formula, symmetry, case, theory, remark, result
amorphous In-Ga-Zn oxide (In:Ga:Zn = 1:2:1), -, "O atom (bonded to 1 In, 2 Ga and 1 Zn at 1.92 to 2.18 Å), defect-free, quenched sample 8", HSE06 on r²SCAN geometries, such values missed their lab check; a learned potential made the glass, nuclear quadrupole coupling constant C_Q of ¹⁷O -1.28 MHz
bare W(110), -, "F atom (bonded to C; one of 3 alike) of intact adsorbed hexafluorobutadiene, coverage 0.88 per nm²", PBEsol ΔSCF on r²SCAN+rVV10 geometries, "not checked against measurements; at best metastable, as a reacted form is lower", "ΔE_B(F 1s) + Φ(adsorbate-free surface), relative to the average over 3 F bonded to C in gaseous C₄F₆ -3.55 eV"
a-In–Ga–Zn–O with cation ratio In:Ga:Zn = 1:3:2, -, "O atom (neighbours Ga at 1.81 Å (which has 4 O), Ga at 1.82 Å (4 O); 3.42 Å from the defect) at an O vacancy with one H 2.1 Å away (charge -1; as H on metal; the missing O was bonded to 1 In, 1 Ga and 1 Zn; the metals nearest to the vacant site are Zn at 1.5 Å, Ga at 1.6 Å, In at 2.4 Å, Ga at 3.1 Å and Zn at 3.3 Å)", LAK on r²SCAN geometries, "such values missed their lab check; a learned potential made the glass; the structure isn't a minimum in HSE06; metals trap two of the electrons, and in HSE06 such forms are almost never as stable as charge +1", nuclear quadrupole coupling constant C_Q of ¹⁷O 4.55 MHz; quadrupolar asymmetry parameter η_Q 0.83
gas-phase reaction [ZnH(OMe)]2 → 2 ZnH(OMe), -, -, a collision-limit estimate on ωB97M(2)//PBE0-D3(BJ), not checked against measurements, common logarithm of an upper bound on the high-pressure-limit rate constant in s⁻¹ at 200 °C -0.5; common logarithm of an upper bound on the high-pressure-limit rate constant in s⁻¹ at 300 °C 2.7; common logarithm of an upper bound on the high-pressure-limit rate constant in s⁻¹ at 400 °C 5.0
a-In–Ga–Zn–O with cation ratio In:Ga:Zn = 1:4:1, -, "Ga atom (bonded to 4 O; 3.12 Å from the defect) at an O vacancy (charge +2; the missing O was bonded to 1 In and 3 Ga; nearest metals Ga at 2.1 Å, Ga at 2.2 Å, Ga at 2.3 Å, In at 2.5 Å and Ga at 3.1 Å)", r2SCAN, "not checked against measurements; a learned potential made the glass; includes a lasting rearrangement of the glass; without the cell's charged background, about 0.2 eV higher per unit of positive charge; with the core hole its sign may differ", "initial-state Ga 1s core-level binding energy shift relative to the Ga average in the defect-free film 0.37 eV; ΔE_B(Ga 1s, initial state) with respect to the same site in the defect-free cell 0.22 eV"
a-In–Ga–Zn–O with cation ratio In:Ga:Zn = 3:2:1, -, "O atom (bonded to 2 In and 2 Ga; 2.72 Å from the defect) at an O vacancy (charge 0; the missing O was bonded to 1 In, 1 Ga and 2 Zn; nearest metals In at 1.7 Å, Zn at 1.9 Å, Zn at 2.2 Å, Ga at 2.6 Å and In at 3.6 Å)", HSE06 on r²SCAN geometries, "such values missed their lab check; a learned potential made the glass; includes a lasting rearrangement of the glass; the sign means little, as η is near 1", nuclear quadrupole coupling constant C_Q of ¹⁷O -4.13 MHz
amorphous In-Ga oxide (In:Ga = 2:1), -, "O atom (bonded to 3 In and 1 Ga; 2.34 Å from the defect) at an O vacancy (charge 0; the missing O was bonded to 2 In and 2 Ga; nearest metals In at 1.8 Å, Ga at 1.8 Å, In at 2.1 Å, Ga at 2.3 Å and Ga at 3.7 Å)", LAK on r²SCAN geometries, such values missed their lab check; a learned potential made the glass, nuclear quadrupole coupling constant C_Q of ¹⁷O 3.65 MHz
bare Ru(0001) surface, -, "band of the antisymmetric Ru-C stretch of CH bonded to two C and Ru (mixed with the skeletal bend at CH bonded to two C and Ru; 2 modes per cell) at the reacting site after the step RuCp2 → C10H9Ru* + H* (RuCp2 dissociates at a C-H bond of a ring), supercell cross-section 1.0 nm²", r²SCAN+rVV10, the product may have lower forms, mean length of the bonds involved in the stretch 2.181 angstrom; bond-projected interatomic force constant in Cartesian coordinates 6.0 eV/Å²; contribution of the assigned motion to the band 58 %
cubic Y₂O₃, -, "Bi substituting for Y, charge +2, on the Y site with 6 O at 2.28 Å, atom: Bi with 6 O at 2.14 Å, part of the defect", r²SCAN ΔSCF, "such values missed their lab check, which had only other elements; the frozen core may make Bi's shifts too large", "Bi 4f BE shift due to initial-state effects, relative to the Bi-on-Y defect at q = 0 1.29 eV"
dissociation step *CH₂C(CH₂)NCCH₂ → *CH₂CNCCH₂ + *CH₂ on the (110) facet of CoSi₂ terminated by both Co and Si, -, -, rev-vdW-DF2, not checked against measurements, Δ_rE for separately adsorbed species -0.09 eV
monoclinic HfO₂, P2₁/c, "Zr substituting for Hf adjacent to interstitial O, charge -1, spin 1/2, about C1 symmetry, nucleus: O with 2 Hf at 2.04 to 2.14 Å and 1 Zr at 2.06 Å, 2.52 Å from the atom with the most spin", HSE06, this charge is never the stable one, l = 1 component of the spin population in the atom's PAW sphere 0.027 electrons
bare MgO(100), -, "Zr atom (bonded to 4 N, and to O of the surface) of intact adsorbed Zr(NMe2)4, coverage 0.71 per nm²", HSE06 ΔSCF on r²SCAN+rVV10 geometries, not checked against measurements; less sure for a transition metal in a compound, core-level Zr 3d5/2 binding-energy shift relative to Zr bonded to 4 N in gaseous Zr(NMe2)4 -0.13 eV
cuprite Cu₂O, -, "Cu-site vacancy adjacent to a H interstitial defect, charge 0, C3v symmetry, local vibrational mode: the 3rd highest of 5, mostly of atoms other than the defect's H, in a phonon gap", r2SCAN, may depend on the cell's size and k-points, "modal KE fraction (nearby O, maximum of 3 values) 0.39; normalized kinetic energy distribution (KED) weight in the mode for a neighboring O atom 1.03 Å away from the defect's H 0.29; fraction of the mode's kinetic energy on a nearby O atom (2nd largest contribution among 3 such atoms) 0.05; fraction of the mode's kinetic energy on a nearby O atom (3rd largest contribution among 3 such atoms) 0.04; mode kinetic energy fraction on the defect H 0.03"
"Sn-doped InN (P63mc, 2.78% of In sites substituted, 8.9×10²⁰ cm⁻³)", -, "neutral dopants arranged periodically, fixed undoped r2SCAN cell, without spin-orbit interaction", LAK on r²SCAN geometries, the same calculation in HSE06 missed its lab check, Burstein–Moss shift of the undoped host at the same electron concentration in the rigid-band approximation 1.673 eV; optical effective mass of the undoped host in the rigid-band approximation at the same electron concentration 0.413 m_0; bare plasma energy for the same number of electrons in the rigid bands of the undoped host 1.72 eV
orthorhombic PbZrO₃, Pbam, Fe substituting for Zr, HSE06, a charge may not be stable; a further charge may be stable; the carriers may be the host's own; this method missed its lab check, highest stable charge state 4 e
a-In–Ga–Zn–O with cation ratio In:Ga:Zn = 5:1:3, -, "Zn atom (neighbours O at 1.88, 1.89 and 2.02 Å; nearest metal Zn at 2.97 Å; 2.39 Å from the defect) at an O vacancy (charge +2; the missing O was bonded to 2 In and 2 Zn; nearest metals Zn at 2.4 Å, In at 2.6 Å, Zn at 2.6 Å, In at 2.7 Å and In at 3.3 Å)", HSE06 on r²SCAN geometries, such values missed their lab check; a learned potential made the glass; includes a lasting rearrangement of the glass, ⁶⁷Zn quadrupole coupling constant (C_Q) 49.9 MHz; quadrupolar asymmetry parameter η_Q 0.74
hexagonal Ta₂AlC, P6₃/mmc, interstitial Na diffusion, PBEsol on r²SCAN geometries, not checked against measurements, "migration energy in the (001) plane 0.18 eV; upper bound on the migration barrier for three-dimensional diffusion 8.56 eV; formation energy of the highest transition state for Na migration, referenced to bulk Na 4.91 eV"
"intermediate of H₂O₂-mediated oxidation of the Al–Sb bond of AlCl₂(H₂O)–SbH₂, a cluster model of AlSb, in water", -, "3 further explicit waters, etchant at 1 mol/L, multistep oxidation; at this point: with the bond whole and a new group other than water on the metal", B3LYP-D4/C-PCM, -, interatomic distance r(Al-Sb) for the bond to the departing group 2.694 angstrom
Zn adatom on bare RuAl(110), -, -, transition-state theory on rev-vdW-DF2, the same calculation in r2SCAN+rVV10 missed its lab check on barriers, hopping rate per path in the second easiest direction at 25 °C 140 s⁻¹; hopping rate per path in the second easiest direction at 100 °C 16000 s⁻¹; hopping rate per path in the second easiest direction at 250 °C 3.4e+06 s⁻¹; hopping rate per path in the second easiest direction at 400 °C 6.6e+07 s⁻¹
"hydroxylated monoclinic ZrO2(-111), with 4.5 bridging OH per nm²", -, "band of the Hf-Cl stretch of Cl bonded to Hf (one mode per cell) at the reacting site before the step O-HfCl3* + H2O → O-HfCl2(OH)* + HCl (earlier: HfCl4 binds at O-H and loses Cl as HCl), 1.3 nm² cell", r²SCAN+rVV10, -, mean length of the bonds involved in the stretch 2.385 angstrom; bond-projected interatomic force constant in Cartesian coordinates 10.6 eV/Å²
zincblende CdTe, -, "Te-site vacancy adjacent to a H interstitial defect, charge +1, C2v symmetry, local vibrational mode: the highest of 3, an asymmetric Cd-H-Cd stretch", PBEsol at r²SCAN's lattice, "rough, as the stretch pulls hard on its neighbours", harmonic frequency calculated in the 64-atom host supercell with one k-point 1080 cm-1
cubic PtAl₂, Fm3̄m, "aluminum atoms randomly occupying platinum lattice sites, concentration 17% on the platinum sublattice, 5.8 per 100 sites overall", PBEsol, -, "root-mean-square displacement of atoms from their ideal lattice positions 0.07 angstrom; largest principal strain against the equal-volume perfect lattice in any cell, good to 2 points 0.4 %"
reaction cyclo[CH2CH2CH2CHCH]* → cyclo[CH2CH2CHCHCH]* + H* on Mo/N-terminated β-Mo2N(001), -, -, r²SCAN+rVV10//rev-vdW-DF2, not checked against measurements, Δ_rE for separately adsorbed species -0.42 eV
bare hexagonal La₂O₃(0001), -, "band of the La-O stretch of O bonded to Hf and two La (mixed with the Hf-Cl stretch of Cl bonded to Hf; one mode per cell) at the reacting site after the step HfCl4 → HfCl3* + Cl*, supercell cross-section 1.2 nm²", rev-vdW-DF2, "not checked against measurements; other bonds also changed, which the equation doesn't show; the product may have lower forms; less sure, as it couples to atoms that were held", IR intensity per cell with the field normal to the surface 0.0 km/mol